Calculated properties

Compound	Space group	Functional	Electron band mass [m_e]
K2CaCl4	C2/m	r2SCAN+D3(BJ)	0.89
Cd2Zn2SSe3	R3m	HISS+SOC	0.15